{"formula": "rhombohedral KNa2TlCl6", "sg": "#146", "xc": "r2SCAN+rVV10", "E(VB) − E(VB−1) [eV]": 0.00}
{"formula": "C10H10Br2CdN2", "sg": "Pnnm", "xc": "r2SCAN+rVV10", "E(VB) − E(VB−1) [eV]": 0.00}
{"formula": "tetragonal Ba8H2As4O", "sg": "#139", "xc": "r2SCAN+rVV10", "E(VB) − E(VB−1) [eV]": 0.00}
{"formula": "monoclinic Dy4Te3S4", "sg": "#12", "xc": "r2SCAN+rVV10", "E(VB) − E(VB−1) [eV]": 0.18}
{"formula": "monoclinic KScGeSe3", "sg": "#11", "xc": "r2SCAN+rVV10", "E(VB) − E(VB−1) [eV]": 0.57}
{"formula": "rhombohedral C8H18F6O6P2S2", "sg": "#166", "xc": "r2SCAN+rVV10", "E(VB) − E(VB−1) [eV]": 0.00}
{"formula": "K2MgSiTe4", "sg": "I-42m", "xc": "r2SCAN+rVV10", "E(VB) − E(VB−1) [eV]": 0.13}
{"formula": "rhombohedral Na2Sn(BO3)2", "sg": "#148", "xc": "r²SCAN", "E(VB) − E(VB−1) [eV]": 0.09}
{"formula": "SrCeAs2", "sg": "P63/mmc", "xc": "r2SCAN+rVV10", "E(VB) − E(VB−1) [eV]": 0.11}
{"formula": "cubic Cs2AgErCl6", "sg": "#225", "xc": "r2SCAN+rVV10", "E(VB) − E(VB−1) [eV]": 0.00}
{"formula": "tetragonal Li5CuO2S", "sg": "#123", "xc": "r²SCAN", "E(VB) − E(VB−1) [eV]": 0.00}
{"formula": "hexagonal Ba4Zn3F14", "sg": "#189", "xc": "r²SCAN", "E(VB) − E(VB−1) [eV]": 0.00}
{"formula": "monoclinic RbH2AsO3Se", "sg": "#8", "xc": "r²SCAN", "E(VB) − E(VB−1) [eV]": 0.00}
{"formula": "triclinic C16H16Cl2N4O6", "sg": "#2", "xc": "r2SCAN+rVV10", "E(VB) − E(VB−1) [eV]": 0.09}
{"formula": "monoclinic RbLaSiTe4", "sg": "#11", "xc": "r2SCAN+rVV10", "E(VB) − E(VB−1) [eV]": 0.30}
{"formula": "Sr3GeH2", "sg": "Cmcm", "xc": "r2SCAN+rVV10", "E(VB) − E(VB−1) [eV]": 0.03}
{"formula": "orthorhombic Li2TlF5", "sg": "#63", "xc": "r²SCAN", "E(VB) − E(VB−1) [eV]": 0.21}
{"formula": "trigonal neodymium sesquioxide (Nd2O3)", "sg": "#164", "xc": "r²SCAN", "E(VB) − E(VB−1) [eV]": 0.22}
{"formula": "tetragonal BaMgS2", "sg": "#129", "xc": "r2SCAN+rVV10", "E(VB) − E(VB−1) [eV]": 0.00}
{"formula": "triclinic Ag2AlAsS4", "sg": "#1", "xc": "r²SCAN", "E(VB) − E(VB−1) [eV]": 0.26}
{"formula": "anatase-type zirconium(IV) oxide", "sg": "#141", "xc": "r²SCAN", "E(VB) − E(VB−1) [eV]": 0.00}
{"formula": "monoclinic TbCl2F", "sg": "#15", "xc": "r²SCAN", "E(VB) − E(VB−1) [eV]": 0.04}
{"formula": "monoclinic CsBiSiO4", "sg": "#11", "xc": "r²SCAN", "E(VB) − E(VB−1) [eV]": 0.01}
{"formula": "monoclinic Pb2NbO2(SeO3)2Cl", "sg": "#4", "xc": "r²SCAN", "E(VB) − E(VB−1) [eV]": 0.00}